According to RPA@PBEsol, NbAlCo4 (F-43m) (1 + 1 superlattice) (remark: doubtful: it includes the strain energy of another functional's geometry) has a formation energy of -0.1 eV per atom.

At the MACE-MPA-0 (machine-learned potential) level, MnIr5 (No. 65) shows a volume of 14 Å³ per atom.

According to LDA, ScAlTe2 (No. 187) (superlattice period 2 + 2) has a volume of 25 Å³ per atom.

According to PET-OMat-S (machine-learned potential), Hf3SnN (No. 63) has a shear modulus (Hill average) of 59.03 GPa, a Young's modulus (Hill average) of 155.1 GPa, a highest zone-centre vibration of the computed cell of 497.6 cm⁻¹, a Poisson's ratio (Hill average) of 0.313, a longitudinal speed of sound in a polycrystal of 4.171 km/s and a transverse speed of sound in a polycrystal of 2.175 km/s.